Computed values

Q: What does DFT-PBEsol give for the neutral point defect V<sub>Ge</sub> (site 3 of 5) in SiGe<sub>5</sub>N<sub>8</sub> in Pm (28-atom simulation cell) (remark: doubtful)?
A: The highest spin magnetic moment among all atomic sites is 0.695 μ_B.

Q: What does DFT-PBEsol give for a (111)-oriented slab of AuIn<sub>2</sub> (~11 Å thick)?
A: The electronic DOS in a window of about ±0.2 eV centered on the Fermi energy is 0.435 states/eV per atom.

Q: What does PBE+D3(BJ) give for a sheet of MoSSe in P63mc (2 layers) (remark: doubtful)?
A: The m<sub>e</sub>* is 0.69 m₀.

Task: estimate the vdW-DF-C09 result for the point defect Ti<sub>Sn</sub> in Ba<sub>2</sub>ZrSnO<sub>6</sub> in Fm-3m (1/4 substitution) (remark: doubtful: it includes the strain energy of another functional's geometry).
Answer: substitution energy -4.89 eV

Task: estimate the PET-MAD-S 1.6 (machine-learned potential) result for In<sub>4</sub>Ga<sub>2</sub>PNAs<sub>4</sub> in C222.
Answer: formation energy -0.29 eV per atom

Q: What does DFT-r2SCAN give for the point defect O<sub>N</sub> (site 4 of 7) in Hf<sub>7</sub>ZrCN<sub>7</sub> in P1 (1/14 substitution)?
A: The electronic DOS in a window of about ±0.4 eV centered on the Fermi energy is 0.223 states/eV per atom.

Q: What does DFT-PBE give for a (11-20)-oriented ZnInAlO<sub>4</sub> surface in R3m (film thickness 4.9 Å)?
A: The calculated direct band gap is 1.298 eV.

Q: What does r²SCAN+rVV10 give for a (0001)-oriented hexagonal close-packed Ru surface (film thickness 12.9 Å)?
A: The electronic DOS in a window of about ±0.2 eV centered on the Fermi energy is 0.950 states/eV per atom.

Task: estimate the HSE06@PBE result for a (100)-oriented B<sub>3</sub>N<sub>2</sub>P surface in Imm2 (film thickness 8.3 Å).
Answer: calculated direct band gap 2.952 eV

Q: What does DFT-PBE give for a (001)-oriented tetragonal SrMoO<sub>4</sub> surface (film thickness 6.1 Å)?
A: The IP is 7.08 eV.

Task: estimate the PBE+D3(BJ) result for As substituting for Se in VSe2 in P-3m1 (1 in 18).
Answer: substitution energy 0.97 eV

Q: What does DFT-r2SCAN give for the (110) surface of YHg in Pm-3m (7.8 Å film)?
A: The electronic DOS in a window of about ±0.2 eV centered on the Fermi energy is 0.905 states/eV per atom.